GaTeBr in Cmc21 | r2SCAN+rVV10 | number of electrons in occupied 4s states per Ga atom 1.1 | occupied Ga 4s band center relative to the valence band maximum -6.53 eV | number of electrons in occupied 4p states per Ga atom 1.8 | number of electrons in occupied 5s states per Te atom 1.7 | occupied Te 5s band center relative to the valence band maximum -10.46 eV | number of electrons in occupied 5p states per Te atom 4.1
Ba3Sn2O7 in Cmmm | r2SCAN+rVV10 | number of electrons in occupied 5p states per Ba atom 5.9 | occupied Ba 5p band center relative to the valence band maximum -10.83 eV | number of electrons in occupied 5s states per Sn atom 0.6 | occupied Sn 5s band center relative to the valence band maximum -6.58 eV | number of electrons in occupied 5p states per Sn atom 0.9 | occupied Sn 5p band center relative to the valence band maximum -3.88 eV
Sc2PtCu2AuAl2 in P-4m2 | DFT-r2SCAN | number of electrons in occupied 3d states per Sc atom 2.0 | normalized first moment of the occupied Sc 3d projected density of states about E_F -2.62 eV | number of electrons in occupied 5d states per Pt atom 9.0 | normalized first moment of the occupied Pt 5d projected density of states about E_F -4.01 eV | number of electrons in occupied 3d states per Cu atom 9.7 | normalized first moment of the occupied Cu 3d projected density of states about E_F -3.26 eV
BiRhCl6 in C2 | r2SCAN+rVV10 | number of electrons in occupied 6s states per Bi atom 2.0 | occupied Bi 6s band center relative to the valence band maximum -9.63 eV | number of electrons in occupied 6p states per Bi atom 1.8 | number of electrons in occupied 4d states per Rh atom 7.6 | occupied Rh 4d band center relative to the valence band maximum -2.38 eV | number of electrons in occupied 3p states per Cl atom 5.3
Ba6BiP3 in P21/m | r2SCAN+rVV10 | number of electrons in occupied 3p states per P atom 5.0 | occupied P 3p band center relative to the valence band maximum -1.31 eV
BaCuCrSe3 in P21/m | DFT-r2SCAN | number of electrons in occupied 4p states per Se atom 5.0 | occupied Se 4p band center relative to the valence band maximum -3.44 eV
Y5SiBi4 in I4/m | r2SCAN+rVV10 | number of electrons in occupied 4d states per Y atom 1.9 | number of electrons in occupied 3p states per Si atom 3.3 | normalized first moment of the occupied Si 3p projected density of states about E_F -1.02 eV | number of electrons in occupied 6s states per Bi atom 1.6 | normalized first moment of the occupied Bi 6s projected density of states about E_F -10.35 eV | number of electrons in occupied 6p states per Bi atom 3.8
Sc2Mn3Ru in C2/m | DFT-r2SCAN | number of electrons in occupied 3d states per Sc atom 1.9 | normalized first moment of the occupied Sc 3d projected density of states about E_F -1.64 eV | number of electrons in occupied 3d states per Mn atom 5.6 | normalized first moment of the occupied Mn 3d projected density of states about E_F -2.86 eV | number of electrons in occupied 4d states per Ru atom 7.6 | normalized first moment of the occupied Ru 4d projected density of states about E_F -2.18 eV
TaPt9In2 in P4/mmm | DFT-r2SCAN | number of electrons in occupied 5d states per Ta atom 3.7 | normalized first moment of the occupied Ta 5d projected density of states about E_F -4.17 eV | number of electrons in occupied 5d states per Pt atom 9.0 | normalized first moment of the occupied Pt 5d projected density of states about E_F -3.47 eV | number of electrons in occupied 5s states per In atom 1.2 | normalized first moment of the occupied In 5s projected density of states about E_F -6.42 eV
xenotime YPO4 in I41/amd | DFT-r2SCAN | number of electrons in occupied 4d states per Y atom 1.1 | occupied Y 4d band center relative to the valence band maximum -3.34 eV | number of electrons in occupied 3p states per P atom 1.0 | occupied P 3p band center relative to the valence band maximum -5.04 eV | number of electrons in occupied 2p states per O atom 5.0 | occupied O 2p band center relative to the valence band maximum -2.60 eV
RhSiTe3 in R-3 | r2SCAN+rVV10 | number of electrons in occupied 4d states per Rh atom 8.3 | occupied Rh 4d band center relative to the valence band maximum -2.52 eV | number of electrons in occupied 3p states per Si atom 2.6 | number of electrons in occupied 5s states per Te atom 1.8 | occupied Te 5s band center relative to the valence band maximum -11.34 eV | number of electrons in occupied 5p states per Te atom 4.1
RbGePo3 in P-1 | r2SCAN+rVV10 | number of electrons in occupied 4p states per Rb atom 6.0 | occupied Rb 4p band center relative to the valence band maximum -11.62 eV | number of electrons in occupied 4s states per Ge atom 1.5 | occupied Ge 4s band center relative to the valence band maximum -8.65 eV | number of electrons in occupied 4p states per Ge atom 2.5 | occupied Ge 4p band center relative to the valence band maximum -3.89 eV